DFT results

Task: estimate the GGA-PBEsol result for trigonal BaRhO6I (P312, #149).
Answer: volume 15.1 Å^3/atom

Task: estimate the MS-PBEl result for a neutral vacancy on the selenium sublattice (VSe) (site 3 of 3) in trigonal Hf2TiSe3Te3 (P3m1, #156) (36-atom supercell).
Answer: electronic DOS in a window of about ±0.4 eV centered on the Fermi energy 0.339 states/eV per atom

Task: estimate the HISS result for the Mo2GaC MAX phase(10-10) surface (thickness t = 10.5 Å).
Answer: work function φ 3.94 eV

Task: estimate the SCAN+rVV10 result for rhombohedral Ti8C4NO3 (R-3m, #166) (remark: doubtful: it includes the strain energy of another functional's geometry).
Answer: formation energy -1.93 eV/atom

Q: What does MACE-MPA-0 (machine-learned potential) give for the monoclinic Zr8N2O3(110) surface (C2/m, #12) (thickness t = 11.0 Å)?
A: The surface energy per unit area is 1.66 J/m².

Q: What does GGA-PBEsol give for the MnP-type FeAs(001) surface (thickness t = 8.9 Å) (remark: not the ground state; doubtful)?
A: The electronic DOS in a window of about ±0.2 eV centered on the Fermi energy is 1.019 states/eV per atom, the spin polarization around the Fermi energy is -38.83 % and the largest local spin magnetic moment μ_spin is 1.903 μ_B.

Task: estimate the HSE06 result for a (010) surface slab of ScHfAu4 (~9 Å thick ({100} of the parent tetragonal lattice)).
Answer: calculated bandgap 0.00 eV

Task: estimate the SevenNet-l3i5 (machine-learned potential) result for tetragonal ordered Cd0.25Zn0.75O (I-42m, #121) (remark: without LO-TO splitting).
Answer: highest Γ-point phonon frequency 508 cm^-1

Q: What does r²SCAN give for the hexagonal SrHgPb(11-20) surface (P6_3mc, #186) (thickness t = 7.5 Å)?
A: The surface energy per unit area is 0.62 J/m².

Q: What does r²SCAN give for europium incorporated on the strontium sublattice (EuSr) in trigonal ordered Sr0.5Ca0.5AuSn (P-3m1, #164) (1 out of 6)?
A: The substitution energy E_sub is -0.03 eV.

Q: What does GGA-PBEsol give for rhombohedral Mg4Pt2PdAg (R-3m, #166)?
A: The electronic DOS in a window of about ±0.4 eV centered on the Fermi energy is 0.331 states/eV per atom.

Q: What does GGA-PBEsol give for the monoclinic Ni3Ge4(001) surface (C2/m, #12) (thickness t = 14.0 Å)?
A: The surface energy per unit area is 1.38 J/m².

Q: What does LDA give for rhombohedral ordered Rb0.8K0.2H (R-3m, #166)?
A: The calculated largest eigenvalue gap in the neighborhood of the Fermi level is 2.585 eV and the calculated energy of the lowest unoccupied state relative to the highest occupied state is 2.585 eV.

Task: estimate the PBEsol+DMFT result for C substituting for N (next to 3 Mo and 3 Ru) in Mo2CrRuN4 (P-3m1) (1 in 16).
Answer: max. long-lived d moment (PM state) 1.691 μ_B and largest instantaneous d-electron local moment 2.406 μ_B

Q: What does r²SCAN give for the orthorhombic MnFe2Ga(010) surface (Immm, #71) (thickness t = 10.0 Å)?
A: The average nearest-neighbor distance is 2.508 angstrom, the z_max − z_min of the slab's atomic positions is 8.358 angstrom and the separation of the closest pair of atoms is 2.424 angstrom.

Q: What does PET-MAD-S 1.6 (machine-learned potential) give for Zr substituting for Hf in HfNi2Cu (I4/mmm) (1 in 8)?
A: The substitution energy E_sub is 0.27 eV.

Task: estimate the optPBE-vdW result for gadolinium incorporated on the cadmium sublattice (GdCd) in NaCl-type CdS (1 out of 16) (remark: doubtful).
Answer: cell spin magnetic moment 6.678 μ_B and largest local spin magnetic moment μ_spin 6.720 μ_B

Task: estimate the HSE06 result for the rhombohedral YScN2(10-10) surface (R-3m, #166) (thickness t = 3.8 Å).
Answer: conduction band minimum below the vacuum level 1.64 eV

Task: estimate the r²SCAN result for ruthenium on a lattice site (RuAl) in tetragonal Al (I4/mmm, #139) (with 6.25% ruthenium).
Answer: electronic DOS in a window of about ±0.4 eV centered on the Fermi energy 0.421 states/eV per atom

Q: What does r²SCAN+SOC give for rhombohedral SrAg2Zn (R-3m, #166)?
A: The electronic DOS in a window of about ±0.2 eV centered on the Fermi energy is 0.425 states/eV per atom and the average band velocity magnitude at E_F is 7.879 10⁵ m/s.

Q: What does r²SCAN give for the tetragonal TiCoGe2(100) surface (P4/nmm, #129) (thickness t = 5.5 Å)?
A: The electronic DOS in a window of about ±0.2 eV centered on the Fermi energy is 0.735 states/eV per atom.

Q: What does r²SCAN give for a neutral bromine-on-chlorine antisite defect (BrCl) in a sheet of ZrBrCl (36-atom supercell)?
A: The calculated largest eigenvalue gap in the neighborhood of the Fermi level is 1.121 eV and the calculated energy of the lowest unoccupied state relative to the highest occupied state is 1.121 eV.

Q: What does r²SCAN give for the corundum-type V2O3(11-20) surface (R-3c, #167) (thickness t = 9.5 Å)?
A: The surface energy per unit area is 1.52 J/m².

Q: What does r²SCAN give for In substituting for Cd in ThCd2 (P6/mmm) (16.7% In)?
A: The unit cell dimension a is 5.032 angstrom, the cell parameter along the c axis is 3.533 angstrom, the ⟨d⟩ from the doped site to its 3 NNs is 2.928 angstrom and the volumetric strain based on volume per atom is 1.579 %.

Task: estimate the HSE06 result for a neutral P-on-B antisite (site 3 of 3) in Ga2Al2B3P7 (Cm) (42-atom cell).
Answer: cell spin magnetic moment 0.000 μ_B and largest local spin magnetic moment μ_spin 0.000 μ_B

Task: estimate the GGA-PBEsol result for orthorhombic Cd2OSe (Pnma, #62).
Answer: volume 19.9 Å^3/atom

Q: What does PET-MAD-S 1.6 (machine-learned potential) give for Mg3Bi2 (R-3c) (remark: without LO-TO splitting)?
A: The highest Γ-point phonon frequency is 256 cm^-1.

Q: What does MACE-MPA-0 (machine-learned potential) give for the tetragonal Mn5ZnGa2(100) surface (I4/mmm, #139) (thickness t = 7.5 Å)?
A: The surface energy per unit area is 1.63 J/m².

Task: estimate the r²SCAN result for tetragonal BaIrRhB2 (I-4m2, #119).
Answer: electronic DOS in a window of about ±0.4 eV centered on the Fermi energy 0.251 states/eV per atom

Task: estimate the HSE06+D3(BJ) result for SbAsP6 (Pm).
Answer: calculated bandgap 0.00 eV

Q: What does HSE06 give for a neutral fluorine self-interstitial (F_i) in trigonal NaSrVF6 (P312, #149) (27-atom supercell) (remark: doubtful)?
A: The calculated largest eigenvalue gap in the neighborhood of the Fermi level is 3.061 eV.

Q: What does GGA-PBEsol give for orthorhombic Cu2CdPbTe4 (Fmm2, #42)?
A: The unit cell dimension a is 8.822 angstrom, the cell length b is 8.831 angstrom, the cell parameter along the c axis is 12.48 angstrom, the calculated density is 6.540 g/cm^3, the average nearest-neighbor distance is 2.635 angstrom and the average distance from Cd to its 4 nearest neighbors is 2.811 angstrom.